First-principles data

| compound | case | method | remark | result |
|---|---|---|---|---|
| amorphous oxide with a metal composition of In:Ga:Zn = 2:1:3 | O atom (bonded to 1 In and 2 Ga; 3.36 Å from the defect) at an O vacancy holding two H (charge +2; as one H on metal and a hydroxyl; the missing O was bonded to 3 In and 1 Zn; nearest metals In at 2.1 Å, In at 2.1 Å, Zn at 2.5 Å, In at 2.6 Å and Zn at 3.2 Å) | LAK on r²SCAN geometries | such values missed their lab check; a learned potential made the glass | quadrupole coupling C_Q of ¹⁷O 4.36 MHz |
| amorphous oxide of In and Ga in the atomic ratio 1:5 | O atom (bonded to 3 Ga; 3.76 Å from the defect) at interstitial H (charge +1; as a hydroxyl; nearest metals Ga at 2.5 Å, In at 2.6 Å, Ga at 2.6 Å, In at 2.6 Å and Ga at 2.7 Å) | r²SCAN | such values missed their lab check; a learned potential made the glass | quadrupole coupling C_Q of ¹⁷O 6.74 MHz; field-gradient asymmetry η 0.08 |
| amorphous oxide with a metal composition of In:Ga:Zn = 3:1:1 | O atom (bonded to 1 In, 1 Ga and 1 Zn; 3.32 Å from the defect) at an O vacancy with one H 3.4 Å away (charge -1; as H on metal; the missing O was bonded to 2 In, 1 Ga and 1 Zn; the metals nearest to the vacant site are In at 1.9 Å, In at 1.9 Å, In at 2.5 Å, Zn at 2.5 Å and Ga at 3.3 Å) | LAK on r²SCAN geometries | such values missed their lab check; a learned potential made the glass; metals trap two of the electrons, and in HSE06 such forms are almost never as stable as charge +1 | quadrupole coupling C_Q of ¹⁷O 5.50 MHz |
| amorphous oxide of In and Ga in the atomic ratio 1:1 | O atom (bonded to 2 In and 1 Ga; 3.91 Å from the defect) at interstitial H (charge +1; as a hydroxyl; nearest metals Ga at 2.4 Å, Ga at 2.7 Å, In at 2.8 Å, In at 2.8 Å and In at 2.8 Å) | r²SCAN | such values missed their lab check; a learned potential made the glass | quadrupole coupling C_Q of ¹⁷O 4.56 MHz; field-gradient asymmetry η 0.59 |
| amorphous oxide of In and Ga in the atomic ratio 1:2 | O atom (bonded to 1 In and 3 Ga; to 1 In and 2 Ga without the defect; 3.99 Å from the defect) at an O vacancy (charge +2; the missing O was bonded to 1 In and 2 Ga; nearest metals Ga at 2.1 Å, Ga at 2.2 Å, In at 2.9 Å, In at 3.3 Å and Ga at 3.4 Å) | r²SCAN | such values missed their lab check; a learned potential made the glass; the sign means little, as η is near 1 | quadrupole coupling C_Q of ¹⁷O -3.97 MHz; field-gradient asymmetry η 0.94 |
| amorphous InGaZnO4 | O atom (bonded to 2 In and 1 Ga; 3.27 Å from the defect) at interstitial H (charge -1; as a hydroxyl; nearest metals Ga at 2.6 Å, Ga at 2.7 Å, In at 2.9 Å, Ga at 3.0 Å and Ga at 3.4 Å) | HSE06 on r²SCAN geometries | such values missed their lab check; a learned potential made the glass; metals trap two of the electrons, and in HSE06 such forms are almost never as stable as charge +1; includes a lasting rearrangement of the glass | quadrupole coupling C_Q of ¹⁷O 3.95 MHz |
| amorphous Ga-Zn oxide (Ga:Zn = 1:1) | O atom (bonded to 2 Ga and 1 Zn; 3.86 Å from the defect) at interstitial H (charge -1; as H on metal; nearest metals Zn at 1.7 Å, Zn at 1.8 Å, Zn at 2.3 Å, Zn at 2.4 Å and Zn at 2.7 Å) | HSE06 on r²SCAN geometries | such values missed their lab check; a learned potential made the glass; usually not the lowest form at this charge; includes a lasting rearrangement of the glass | quadrupole coupling C_Q of ¹⁷O 5.87 MHz |
| amorphous oxide of In and Ga in the atomic ratio 2:1 | O atom (bonded to 1 In and 2 Ga; 3.38 Å from the defect) at an O vacancy (charge +2; the missing O was bonded to 3 In and 1 Ga; nearest metals Ga at 1.8 Å, In at 2.1 Å, In at 2.1 Å, In at 2.6 Å and Ga at 3.8 Å) | r²SCAN | such values missed their lab check; a learned potential made the glass; includes a lasting rearrangement of the glass | quadrupole coupling C_Q of ¹⁷O 5.16 MHz; field-gradient asymmetry η 0.29 |
| amorphous In-Ga-Zn oxide (In:Ga:Zn = 2:3:1) | O atom (bonded to 1 In, 1 Ga and 1 Zn; 3.28 Å from the defect) at an O vacancy (charge 0; the missing O was bonded to 1 In and 2 Ga; nearest metals Ga at 1.5 Å, In at 1.9 Å, Ga at 2.4 Å, Ga at 3.3 Å and Ga at 3.7 Å) | r²SCAN | such values missed their lab check; a learned potential made the glass | quadrupole coupling C_Q of ¹⁷O 4.38 MHz; field-gradient asymmetry η 0.71 |
| amorphous In-Zn oxide (In:Zn = 2:1) | O atom (bonded to 1 In and 2 Zn at 1.91 to 2.14 Å), defect-free, quenched sample 3 | r²SCAN | such values missed their lab check; a learned potential made the glass | quadrupole coupling C_Q of ¹⁷O 2.41 MHz; field-gradient asymmetry η 0.42 |
| amorphous In-Ga-Zn oxide (In:Ga:Zn = 1:4:1) | O atom (bonded to 2 In and 2 Ga; 3.86 Å from the defect) at interstitial H (charge -1; as H on metal; nearest metals In at 1.8 Å, Ga at 2.2 Å, Ga at 2.5 Å, Ga at 2.7 Å and In at 2.8 Å) | LAK on r²SCAN geometries | such values missed their lab check; a learned potential made the glass; usually not the lowest form at this charge; includes a lasting rearrangement of the glass | quadrupole coupling C_Q of ¹⁷O 4.01 MHz |
| amorphous oxide of Ga and Zn in the atomic ratio 1:2 | O atom (bonded to 4 Zn at 1.95 to 2.03 Å), sample 6, generated by quenching, no defect introduced | HSE06 on r²SCAN geometries | such values missed their lab check; a learned potential made the glass | quadrupole coupling C_Q of ¹⁷O -1.56 MHz |
| amorphous oxide of Ga and Zn in the atomic ratio 2:1 | O atom (neighbours Ga at 1.88 Å (which has 4 O), Ga at 1.91 Å (4 O), Zn at 1.93 Å (3 O); 2.98 Å from the defect) at an O vacancy (charge +2; the missing O was bonded to 2 Ga and 1 Zn; nearest metals Zn at 2.6 Å, Zn at 3.0 Å, Ga at 3.1 Å, Ga at 3.2 Å and Ga at 3.6 Å) | HSE06 on r²SCAN geometries | such values missed their lab check; a learned potential made the glass | quadrupole coupling C_Q of ¹⁷O 6.68 MHz; field-gradient asymmetry η 0.31 |
| amorphous In-Ga-Zn oxide (In:Ga:Zn = 5:1:3) | O atom (bonded to 2 In, 1 Ga and 1 Zn; to 1 In, 1 Ga and 1 Zn without the defect; 2.57 Å from the defect) at interstitial H (charge -1; as H on metal; nearest metals In at 2.0 Å, In at 2.0 Å, Zn at 2.6 Å, Zn at 3.0 Å and Ga at 3.2 Å) | r²SCAN | such values missed their lab check; a learned potential made the glass; usually not the lowest form at this charge; the sign means little, as η is near 1 | quadrupole coupling C_Q of ¹⁷O -2.97 MHz; field-gradient asymmetry η 0.90 |
| amorphous Ga-Zn oxide (Ga:Zn = 5:1) | O atom (bonded to 2 Ga and 1 Zn; 3.34 Å from the defect) at an O vacancy with one H 3.9 Å away (charge +1; as H on metal; the missing O was bonded to 3 Ga; the metals nearest to the vacant site are Ga at 1.8 Å, Ga at 2.1 Å, Ga at 2.4 Å, Ga at 2.9 Å and Ga at 3.2 Å) | LAK on r²SCAN geometries | such values missed their lab check; a learned potential made the glass | quadrupole coupling C_Q of ¹⁷O 5.62 MHz |
| amorphous oxide of In and Zn in the atomic ratio 1:5 | O atom (bonded to 1 In and 3 Zn; 2.62 Å from the defect) (the higher in coupling of 2 such) at an O vacancy with one H 2.7 Å away (charge -1; as H on metal; the missing O was bonded to 4 Zn; the metals nearest to the vacant site are Zn at 1.6 Å, Zn at 1.7 Å, Zn at 1.7 Å, Zn at 2.8 Å and Zn at 3.1 Å) | LAK on r²SCAN geometries | such values missed their lab check; a learned potential made the glass; metals trap two of the electrons, and in HSE06 such forms are almost never as stable as charge +1 | quadrupole coupling C_Q of ¹⁷O 3.93 MHz |
| amorphous oxide of In and Ga in the atomic ratio 3:1 | O atom (of a hydroxyl; neighbours In at 2.08 Å (which has 5 O), In at 2.24 Å (6 O); H at 0.990 Å; 0.99 Å from the defect) at interstitial H (charge -1; as a hydroxyl; nearest metals In at 2.6 Å, In at 2.6 Å, In at 3.0 Å, In at 3.0 Å and Ga at 3.2 Å) | r²SCAN | such values missed their lab check; a learned potential made the glass; it may ionize in a larger cell; metals trap two of the electrons, and in HSE06 such forms are almost never as stable as charge +1; includes a lasting rearrangement of the glass | quadrupole coupling C_Q of ¹⁷O 6.43 MHz; field-gradient asymmetry η 0.47 |
| amorphous In-Ga-Zn oxide (In:Ga:Zn = 3:2:1) | O atom (bonded to 2 In and 2 Ga; 3.73 Å from the defect) at an O vacancy holding one H (charge +1; as H on metal; the missing O was bonded to 2 In, 1 Ga and 1 Zn; nearest metals In at 2.0 Å, In at 2.1 Å, Ga at 2.7 Å, Zn at 2.9 Å and Zn at 3.0 Å) | HSE06 on r²SCAN geometries | such values missed their lab check; a learned potential made the glass | quadrupole coupling C_Q of ¹⁷O 2.26 MHz |
| amorphous oxide of Ga and Zn in the atomic ratio 1:5 | O atom (bonded to 4 Zn; 3.42 Å from the defect) at interstitial H (charge -1; as H on metal; nearest metals Zn at 1.7 Å, Zn at 1.8 Å, Zn at 2.8 Å, Zn at 3.3 Å and Zn at 3.4 Å) | LAK on r²SCAN geometries | such values missed their lab check; a learned potential made the glass; usually not the lowest form at this charge | quadrupole coupling C_Q of ¹⁷O -2.69 MHz |
| amorphous In2O3 | O atom (bonded to 4 In at 2.06 to 2.44 Å), sample 6, generated by quenching, no defect introduced | HSE06 on r²SCAN geometries | such values missed their lab check; a learned potential made the glass | quadrupole coupling C_Q of ¹⁷O -2.47 MHz |
| amorphous oxide with a metal composition of In:Ga:Zn = 5:1:6 | O atom (bonded to 2 In and 2 Zn; 2.65 Å from the defect) at an O vacancy with one H 2.7 Å away (charge -1; as H on metal; the missing O was bonded to 1 In and 3 Zn; the metals nearest to the vacant site are Zn at 1.6 Å, Zn at 1.8 Å, In at 2.0 Å, Zn at 2.2 Å and Zn at 3.1 Å) | HSE06 on r²SCAN geometries | such values missed their lab check; a learned potential made the glass; it may ionize in a larger cell; metals trap two of the electrons, and in HSE06 such forms are almost never as stable as charge +1 | quadrupole coupling C_Q of ¹⁷O 2.09 MHz |
| amorphous oxide of In and Zn in the atomic ratio 5:1 | O atom (bonded to 4 In at 2.10 to 2.25 Å), sample 7, generated by quenching, no defect introduced | HSE06 on r²SCAN geometries | such values missed their lab check; a learned potential made the glass | quadrupole coupling C_Q of ¹⁷O 0.82 MHz |